DFT results

HSE06+D3(BJ) run on trigonal indium bismuth sulfide In2Bi2S5 (P-3m1, trigonal) finished: density of states within about 0.2 eV of the Fermi level = 0.167 states/eV per atom